First-principles data

Ga3NP2 [C222] by TM (remark: doubtful: it includes the strain energy of another functional's geometry) => energy of formation -0.27 eV per atom
SnSi3 [Pmn21] by GGA-PBEsol => energy of formation 0.10 eV per atom
magnesium hexafluorostannate [Fm-3m] by PET-MAD-S 1.6 (machine-learned potential) => energy of formation -3.17 eV per atom
CuAl2-type In2Cu by r²SCAN => energy of formation -0.02 eV per atom